Calculated properties

When Ba on Hf's site next to S on O's site in monoclinic HfO2 [P21/c] (charge +1, spin 1/2, on the O site with 3 Hf at a mean 2.08 Å, about C1 symmetry, nucleus: O with 1 S at 2.02 Å and 3 Hf at 2.14 to 2.22 Å, 2.02 Å from the atom with the most spin) is calculated with HSE (remark: this charge is never the stable one), the isotropic ¹⁷O HFCC is -40.5 MHz, the anisotropic ¹⁷O hyperfine coupling constant b (A∥ = a + 2b) is -30.2 MHz, the ¹⁷O C_Q is -3.93 MHz, the asymmetry parameter of the electric-field-gradient (EFG) tensor is 0.31, the Voronoi atomic spin population ρ is 0.179 electrons and the PAW-sphere s spin population of the atom is 0.006 electrons.